Computed values

crystal & space group & method & remark & theoretical bandgap [eV] \\
\hline
CdZnSn$_2$As$_4$ & I$\bar{4}$ & HSE06+D3 & - & 0.66 \\
CsSmSe4 & P4/nbm & HSE06 & 4f levels left out & 1.31 \\